DFT results

Task: estimate the r2SCAN result for Co at the Σ5 (210)[001] symmetric tilt grain boundary in fcc Rh (substituting for Rh 2.8 Å from the boundary plane, one solute atom per 0.81 nm²) (remark: this method missed its lab check).
Answer: segregation energy from a substitutional site in bulk Rh (negative if bound) -0.06 eV